Task: estimate the r²SCAN result for B₂NiW(111) surface (Cmcm, No. 63).
Answer: surface energy γ 2.29 J m⁻²

Q: What does r2SCAN+rVV10 give for scheelite-type O₄RbRe(114) surface?
A: The surface energy γ is 0.32 J m⁻².

Task: estimate the r²SCAN result for C₄NbTaTi₂(101̄1) surface (P6₃mc, No. 186).
Answer: surface energy γ 2.53 J m⁻²

Task: estimate the r²SCAN result for NbS(103) surface (I4₁md, No. 109).
Answer: surface energy γ 1.22 J m⁻²

Task: estimate the r²SCAN result for Co₂FeSi₃(151) surface (Cmmm, No. 65).
Answer: surface energy γ 1.64 J m⁻²

Q: What does r2SCAN+rVV10 give for the (0001) surface of Ba2NI (R-3m)?
A: The surface energy γ is 0.54 J m⁻².

Q: What does r²SCAN give for the (011) surface of Ta4Nb3WSi16 (P222)?
A: The surface energy γ is 2.06 J m⁻².

Task: estimate the r2SCAN+rVV10 result for N₂TiZn(203̄) surface (P2₁, No. 4).
Answer: surface energy γ 1.84 J m⁻²

Task: estimate the r²SCAN result for the (101) surface of VCu (P4/nmm).
Answer: surface energy γ 2.25 J m⁻²

Task: estimate the r²SCAN result for B₂PRe₅(213) surface (I4/mcm, No. 140).
Answer: surface energy γ 2.34 J m⁻²

Task: estimate the r²SCAN result for Cu₂Pt₅W₂(109) surface (I4/mmm, No. 139).
Answer: surface energy γ 2.04 J m⁻²

Q: What does r²SCAN give for the (001) surface of Sr24HfOsW6N32 (P1) (remark: may be polar)?
A: The surface energy γ is 0.90 J m⁻².

Q: What does r²SCAN give for the (001) surface of Ta3Ni7Sb2 (P-4m2) (no spin)?
A: The surface energy γ is 0.16 J m⁻².

Task: estimate the r²SCAN result for MgRu₇Ti₆(077̄2) surface (R3̄, No. 148).
Answer: surface energy γ 2.83 J m⁻²

Q: What does r2SCAN+rVV10 give for Mg₂S₃Sb₂Yb₄(011̄2) surface (P3̄m1, No. 164) (remark: perhaps lowered by a distortion)?
A: The surface energy γ is 0.72 J m⁻².

Task: estimate the r²SCAN result for the (10-1) surface of W4Ni2Rh3Ir7 (Pm) (no spin).
Answer: surface energy γ 3.02 J m⁻²

Q: What does r²SCAN give for Ca₅Ge₃Y(131) surface (Cccm, No. 66)?
A: The surface energy γ is 0.61 J m⁻².

Q: What does r²SCAN give for the (101) surface of CaCdO2 (Pnma) (remark: perhaps lowered by a distortion)?
A: The surface energy γ is 1.04 J m⁻².

Q: What does r2SCAN+rVV10 give for the (0001) surface of β-GaS (P63/mmc)?
A: The surface energy γ is 0.13 J m⁻².

Task: estimate the r²SCAN result for PtZn₃(112) surface (I4/mmm, No. 139).
Answer: surface energy γ 1.17 J m⁻²

Q: What does r²SCAN give for tetragonal BCr₂(211) surface (NM calculation)?
A: The surface energy γ is 3.63 J m⁻².

Task: estimate the r²SCAN result for anatase-type O₂Sn(101) surface (I4₁/amd, No. 141).
Answer: surface energy γ 1.03 J m⁻²

Q: What does r²SCAN give for the (112) surface of TaNiAs (Pnma) (no spin)?
A: The surface energy γ is 1.32 J m⁻².

Q: What does r²SCAN give for O₅Sr₂Zn₃(011) surface (Immm, No. 71) (remark: may be polar)?
A: The surface energy γ is 1.46 J m⁻².